Calculated properties

We ran GGA-PBEsol on Ga2S2Te [No. 109] (at 2 gigapascals) (remark: without LO-TO splitting) and found that its top zone-centre optical mode is 404 cm^-1.

We ran GGA-PBE on HfSiC2 [No. 160] (at 9 gigapascals) and found that its relative volume variation is -4.949 %.

We ran GGA-PBE on Ag2ClF [No. 123] and found that its ρ is 5.937 g/cm³, its avg. NN distance rNN is 2.563 Å, its unit cell dimension a is 3.840 Å, its lattice parameter c is 5.126 Å and its Ag-site bond length averaged over the 6 nearest neighbours is 2.664 Å.

We ran GW (G₀W₀@PBE) on titanium(IV) oxide [No. 137] (using the HfO2 cell parameters) and found that its theoretical direct gap Eg,dir is 3.238 eV. When unstrained TiO2 (anatase, I41/amd) is measured, the smallest direct gap is 3.5 eV.

When MnFePd3Pt3 [No. 38] is calculated with PET-OMat-S (machine-learned potential), the ΔHf is -0.24 eV/atom.

When TiTa2NbC4 [No. 8] ((010) in-plane biaxial strain of +3%) is calculated with GGA-PBEsol, the longest Ti–X distance (X = first-shell neighbor) is 2.262 Å and the ε⊥ (normal to the (010) plane) is -1.573 %.

We ran MACE-MPA-0 (machine-learned potential) on LiCu2F5 [No. 63] ([001] axis strained uniaxially by +2.4%) and found that its ΔE vs. the undeformed cell is 1.669 meV/atom and its stress along the uniaxial loading direction (positive for tension) is 1.718 GPa.

We ran SevenNet-0+D3(BJ) (machine-learned potential) on Cd2HgF6 [No. 15] and found that its volume is 13.8 Å3/atom.

We ran GGA-PBEsol on Ca2SiCO6 [No. 155] and found that its CBM effective mass is 0.70 m0.

When TaNbCo4 [P-3m1] (-1% biaxial strain in the (0001) plane) is calculated with MACE-MPA-0 (machine-learned potential), the volume is 12.7 Å3/atom.

When ordered InSe0.5S0.5 [No. 31] is calculated with GGA-PBEsol, the softest optical mode frequency at q = 0 (negative if unstable) is 37.01 cm^-1, the average high-frequency dielectric constant is 12.19 and the mean long-wavelength refractive index is 3.491.

When sodium bismuth disulfide [No. 141] is calculated with DFT-LDA, the ΔHf is -0.84 eV/atom.

We ran GGA-PBE on MoC [P63/mmc] and found that its volume is 10.5 Å3/atom.

We ran r²SCAN on Co2Pt3Si10 [No. 139] ((001) in-plane biaxial strain of -2.4%) and found that its unit cell dimension a is 3.767 Å, its lattice parameter c is 29.98 Å, its ρ is 7.681 g/cm³, its avg. NN distance rNN is 2.360 Å, its minimum first-shell coordination distance d_min of Si is 2.293 Å and its longest Si–X distance (X = first-shell neighbor) is 2.664 Å.

We ran PBE+D3(BJ) on ordered Cd0.5Hg0.5BrI [No. 115] ((001) in-plane biaxial strain of -1.5%) and found that its unit cell dimension a is 4.251 Å, its lattice parameter c is 12.07 Å, its ρ is 5.530 g/cm³, its avg. NN distance rNN is 2.738 Å, its minimum first-shell coordination distance d_min of Cd is 2.802 Å and its longest Cd–X distance (X = first-shell neighbor) is 2.802 Å.

We ran rev-vdW-DF2 on In2B3N5 [No. 42] and found that its ΔHf is -0.40 eV/atom.

We ran HSE on Ge2Si [No. 44] (at 4 gigapascals) and found that its theoretical VBM–CBM gap is 1.03 eV.

When ZrMoN2 [No. 166] is calculated with GGA-PBEsol, the ΔHf is -1.13 eV/atom.

We ran r²SCAN on Sc3AlN4 [P2/c] (remark: doubtful: it includes the strain energy of another functional's geometry) and found that its ΔHf is -1.94 eV/atom.

We ran r²SCAN on In2GaP3 [No. 9] and found that its theoretical VBM–CBM gap is 1.60 eV.

When fcc columbium is calculated with AM05, the near-Fermi-level density of states (DOS, window half-width ≈ 0.2 eV) is 1.455 states/eV per atom and the avg. Fermi velocity vF is 5.284 10⁵ m/s.

When CuBiSe2 [No. 59] ((010) in-plane biaxial strain of +0.8%) is calculated with PBE+D3(BJ), the unit cell dimension a is 3.976 Å, the b-axis length is 4.100 Å, the lattice parameter c is 11.34 Å, the ρ is 7.730 g/cm³, the avg. NN distance rNN is 2.687 Å and the minimum first-shell coordination distance d_min of Bi is 2.967 Å.

When Cu2MnSn [Ama2] (+1.5% uniaxial strain along [100]) is calculated with GGA-PBEsol (remark: not the ground state), the near-Fermi-level density of states (DOS, window half-width ≈ 0.2 eV) is 0.711 states/eV per atom, the near-EF spin polarization is -32.80 %, the max. atomic spin moment ms is 2.729 μ_B, the ΔE vs. the undeformed cell is 1.593 meV/atom and the stress along the uniaxial loading direction (positive for tension) is 2.199 GPa. Measurements on unstrained Cu2MnSn (Heusler, Fm-3m) find an ordered moment of 4.1 μB (for Mn).

When Ba3ZrHf2O9 [P4/mmm] (-1.5% uniaxial strain along [001]) is calculated with DFT-LDA, the volume is 13.9 Å3/atom.